DFT results

DFT-r2SCAN run on CoS2 (Pa-3) finished: absorption cross section per unit volume of a small sphere in water from 400 to 700 nm = 8.7 μm²/μm³, absorption cross section per unit volume of a small sphere in water from 700 to 1350 nm = 9.8 μm²/μm³
DFT-r2SCAN run on Y₂Mg₃Ni₂ (C2/m) finished: absorption cross section per unit volume of a small sphere in water from 400 to 700 nm = 21 μm²/μm³, absorption cross section per unit volume of a small sphere in water from 700 to 1350 nm = 5.4 μm²/μm³
DFT-r2SCAN run on Ca₃Y₃Sn₄ (Amm2) finished: absorption cross section per unit volume of a small sphere in water from 400 to 700 nm = 17 μm²/μm³, absorption cross section per unit volume of a small sphere in water from 700 to 1350 nm = 5.5 μm²/μm³
DFT-r2SCAN run on CaPd15Bi4 (P4/mmm) finished: absorption cross section per unit volume of a small sphere in water from 400 to 700 nm = 13 μm²/μm³, absorption cross section per unit volume of a small sphere in water from 700 to 1350 nm = 4.0 μm²/μm³
DFT-r2SCAN run on SrGa₃ (P6₃/mmc) finished: absorption cross section per unit volume of a small sphere in water from 400 to 700 nm = 12 μm²/μm³, absorption cross section per unit volume of a small sphere in water from 700 to 1350 nm = 5.9 μm²/μm³
DFT-r2SCAN run on Pt₃Ag (R3̄m) finished: absorption cross section per unit volume of a small sphere in water from 400 to 700 nm = 15 μm²/μm³, absorption cross section per unit volume of a small sphere in water from 700 to 1350 nm = 2.7 μm²/μm³
DFT-r2SCAN run on Ca₂Rh₃Ga₅ (Ibam) finished: absorption cross section per unit volume of a small sphere in water from 400 to 700 nm = 20 μm²/μm³, absorption cross section per unit volume of a small sphere in water from 700 to 1350 nm = 6.1 μm²/μm³
DFT-r2SCAN run on Li2In5 (P4/mbm) finished: absorption cross section per unit volume of a small sphere in water from 400 to 700 nm = 5.9 μm²/μm³, absorption cross section per unit volume of a small sphere in water from 700 to 1350 nm = 1.4 μm²/μm³
DFT-r2SCAN run on NiPS (Pmn21) finished: absorption cross section per unit volume of a small sphere in water from 400 to 700 nm = 12 μm²/μm³, absorption cross section per unit volume of a small sphere in water from 700 to 1350 nm = 8.3 μm²/μm³
DFT-r2SCAN run on La₂Y₂Rh₃ (I2₁3) finished: absorption cross section per unit volume of a small sphere in water from 400 to 700 nm = 12 μm²/μm³, absorption cross section per unit volume of a small sphere in water from 700 to 1350 nm = 4.8 μm²/μm³
DFT-r2SCAN run on ScPtIn (Pnma) finished: absorption cross section per unit volume of a small sphere in water from 400 to 700 nm = 17 μm²/μm³, absorption cross section per unit volume of a small sphere in water from 700 to 1350 nm = 5.7 μm²/μm³
DFT-r2SCAN run on Ti₂IrPd (Fm3̄m) finished: absorption cross section per unit volume of a small sphere in water from 400 to 700 nm = 14 μm²/μm³, absorption cross section per unit volume of a small sphere in water from 700 to 1350 nm = 7.2 μm²/μm³
DFT-r2SCAN run on CaSc₄Cu₅ (P4/mmm) finished: absorption cross section per unit volume of a small sphere in water from 400 to 700 nm = 29 μm²/μm³, absorption cross section per unit volume of a small sphere in water from 700 to 1350 nm = 8.4 μm²/μm³
DFT-r2SCAN run on TiCoRhAl (F4̄3m) finished: absorption cross section per unit volume of a small sphere in water from 400 to 700 nm = 7.6 μm²/μm³, absorption cross section per unit volume of a small sphere in water from 700 to 1350 nm = 4.3 μm²/μm³
r2SCAN+rVV10 run on InSn₂Bi (P4/mmm) finished: absorption cross section per unit volume of a small sphere in water from 400 to 700 nm = 6.0 μm²/μm³, absorption cross section per unit volume of a small sphere in water from 700 to 1350 nm = 1.3 μm²/μm³
DFT-r2SCAN run on Ir₂Sn₃ (P6₃/mmc) finished: absorption cross section per unit volume of a small sphere in water from 400 to 700 nm = 15 μm²/μm³, absorption cross section per unit volume of a small sphere in water from 700 to 1350 nm = 6.0 μm²/μm³